{"formula": "K₂ScIO₆", "sg": "R3̄m, No. 166", "xc": "r²SCAN with spin–orbit coupling", "valence-band spin splitting [meV]": 0.00, "valence-band spin-splitting strength αv [eV Å]": 0.00, "spin splitting ΔCB [meV]": 0.00, "conduction-band spin-splitting coefficient α [eV Å]": 0.00}
{"formula": "LaRu₂In₂B", "sg": "P4/mmm, No. 123", "xc": "r2SCAN meta-GGA", "electric field gradient Vzz at B [×10²¹ V/m²]": 1.78, "EFG asymmetry parameter η at the B site": 0.00, "magnitude of the B quadrupole coupling constant [MHz]": 1.75, "highest-frequency B NQR line [MHz]": 0.873}
{"formula": "In₃IBr₂", "sg": "I4/mmm, No. 139", "xc": "r²SCAN with spin–orbit coupling", "valence-band spin splitting [meV]": 0.00, "valence-band spin-splitting strength αv [eV Å]": 0.00, "spin splitting ΔCB [meV]": 0.00, "conduction-band spin-splitting coefficient α [eV Å]": 0.00}
{"formula": "La(OH)2I", "sg": "P21/m", "xc": "r2SCAN meta-GGA", "mean atomic volume [Å³ per atom]": 15.8}
{"formula": "Fr4HgSb2", "sg": "R-3m", "xc": "r²SCAN+rVV10 shifted to the HSE06 gap", "n∞": 2.50, "ion-clamped dielectric constant": 6.26, "index of refraction n for 589 nm light": 3.34, "long-wavelength Δn": 0.515, "Δn at 589 nm": 1.378, "direct absorption edge (α = 1 μm⁻¹) [eV]": 1.86}
{"formula": "K2CdSnBr6", "sg": "R3", "xc": "r²SCAN with spin–orbit coupling", "valence-band spin splitting [meV]": 0.00, "spin splitting ΔCB [meV]": 0.00}
{"formula": "LaNiGe₃", "sg": "Cmmm, No. 65", "xc": "r2SCAN meta-GGA", "ωp [eV]": 3.74, "square root of the mean-square Fermi velocity [×10⁵ m/s]": 6.08, "product of electrical resistivity ρ and carrier mean free path λ [×10⁻¹⁶ Ω m²]": 22.6, "smallest principal plasma frequency [eV]": 2.28, "maximum plasma frequency [eV]": 4.44, "ρλ product along the best axis [×10⁻¹⁶ Ω m²]": 15.8}
{"formula": "LiBaNdS₃", "sg": "Pnma, No. 62", "xc": "r²SCAN+rVV10 shifted to the HSE06 gap", "remark": "4f levels left out", "calculated absorption edge offset above Eg [eV]": 0.44, "direct absorption edge (α = 10 μm⁻¹) [eV]": 4.01, "absorption coefficient at 589 nm from direct transitions [per μm]": 0.00, "photovoltaic efficiency limit of a 0.5 μm film from direct optical transitions [%]": 3.4}
{"formula": "MgPd2Au", "sg": "P4/mmm", "xc": "r2SCAN meta-GGA", "single-crystal elastic constant C11 [GPa]": 180, "single-crystal elastic constant C12 [GPa]": 99.0, "single-crystal elastic constant C13 [GPa]": 134, "single-crystal elastic constant C33 [GPa]": 172, "single-crystal elastic constant C44 [GPa]": 77.5, "single-crystal elastic constant C66 [GPa]": 60.4}
{"formula": "TaNi₇P₂", "sg": "I4/mmm, No. 139", "xc": "r2SCAN meta-GGA", "perceptual lightness L*": 80, "a* coordinate in CIELAB color space": 4, "CIELAB b* (+ yellow, − blue)": 4, "CIELAB chroma": 6}
{"formula": "C₁₃H₁₃OP", "sg": "Pc, No. 7", "xc": "r²SCAN+rVV10", "single-crystal elastic constant C44 [GPa]": 4.8, "single-crystal elastic constant C55 [GPa]": 4.0, "single-crystal elastic constant C66 [GPa]": 5.8, "single-crystal elastic constant C15 [GPa]": 5.3, "single-crystal elastic constant C25 [GPa]": -0.9, "single-crystal elastic constant C35 [GPa]": -1.9}
{"formula": "Nd₆Si₄S₁₇", "sg": "P1̄, No. 2", "xc": "r2SCAN meta-GGA", "CBM effective mass [mₑ]": 4.40}
{"formula": "Pr₃Si₂S₈Br", "sg": "C2/c, No. 15", "xc": "r2SCAN meta-GGA", "ΔE(VB1–VB2) [eV]": 0.00}
{"formula": "AgPuBr₄", "sg": "C2/m, No. 12", "xc": "r²SCAN+rVV10 shifted to the HSE06 gap", "n∞": 1.94, "ion-clamped dielectric constant": 3.76, "index of refraction n for 589 nm light": 1.99, "long-wavelength Δn": 0.076, "Δn at 589 nm": 0.088, "Abbe value": 26}
{"formula": "Ca2Ir3Al9", "sg": "Cmcm", "xc": "r2SCAN meta-GGA", "shear modulus of elasticity [GPa]": 71.3, "E [GPa]": 179, "transverse contraction ratio": 0.25, "density [g/cm3]": 6.33, "bulk modulus (K) [GPa]": 119, "universal anisotropy index (5G_V/GR + KV/KR − 6)": 0.08}
{"formula": "SrGa₄Al₃", "sg": "P4/mmm, No. 123", "xc": "r2SCAN meta-GGA", "ωp [eV]": 6.08, "square root of the mean-square Fermi velocity [×10⁵ m/s]": 11.2, "product of electrical resistivity ρ and carrier mean free path λ [×10⁻¹⁶ Ω m²]": 16.2, "smallest principal plasma frequency [eV]": 2.87, "maximum plasma frequency [eV]": 7.17, "ρλ product along the best axis [×10⁻¹⁶ Ω m²]": 12.1}